According to r2SCAN, Pd6AlSn2 in P-62m (remark: metallic, and in good metals electrons carry most of the heat) has a bulk over shear modulus of 4.10, a longitudinal sound speed of 4.30 km/s, a transverse sound speed of 1.85 km/s, a mean sound speed of 2.09 km/s, a Debye temperature of 245 K and a minimum lattice thermal conductivity of 0.69 W/(m K).
At the r²SCAN+rVV10 level, K2CaCuCl5 in Cmc2_1 shows an electron density of states mass of 0.45 m_e, an effective density of conduction states at 300 K of 7.6e+18 per cm³, a distance to the next conduction band of 0.28 eV, a hole mass of 3.3 m_e, a hole density of states mass of 7.6 m_e and an effective density of valence states at 300 K of 5.3e+20 per cm³.